compound; space group; system; functional; result; experiment
Zr8W; I4/mmm; -; DFT (PBEsol); bulk modulus 99 GPa; -
VMnInF₆; P3̄1c; -; PBEsol+DMFT; "largest lasting moment of a d shell in the paramagnet 4.912 μB; largest instantaneous moment of a d shell 4.921 μB"; -
Ti2CoCuAl4; R-3m; +1% biaxial strain in the (11-20) plane; DFT (PBEsol); "density of states within about 0.2 eV of the Fermi level 0.845 states/eV per atom; energy relative to the unstrained cell 1.324 meV/atom; mean in-plane stress, positive in tension 1.524 GPa"; -
Au₄V; C2/m; +2% biaxial strain in the (100) plane; DFT (PBEsol); computed band gap 0.00 eV; -
Nb2Mo2AgCu3; P4mm; +1.6% biaxial strain in the (001) plane; DFT (PBEsol); "density of states within about 0.2 eV of the Fermi level 0.759 states/eV per atom; energy relative to the unstrained cell 7.095 meV/atom; mean in-plane stress, positive in tension 4.929 GPa"; -
GaAl4As2Sb3; I-4m2; -0.5% biaxial strain in the (001) plane; PBEsol+D3(BJ); computed band gap 0.95 eV; -
NbIrSi; Pnma; -; rSCAN; computed band gap 0.00 eV; -
zinc silicon phosphide; Pna2₁; +1.5% uniaxial strain along [100], other dimensions held; r2SCANh; "computed smallest direct gap 2.471 eV; median energy of the optical transitions 5.394 eV"; unstrained ZnSiP2 (I-42d): smallest direct gap = 2.96 eV (300 K, electroreflectance)